Calculated properties

compound; space group; system; functional; remark; result
VSn2S6; -; sheet, +2% biaxial strain in its plane; DFT (PBE); doubtful; calculated VBM–CBM gap 0.00 eV
VN; P63/mmc; -1% biaxial strain in the (0001) plane; DFT (PBEsol); -; "DOS within ~0.2 eV of E_F 0.413 states/eV per atom; Fermi-surface average of v_F 2.876 10⁵ m/s; strain-induced change in total energy 3.689 meV per atom; mean biaxial stress (tension positive) -7.205 GPa"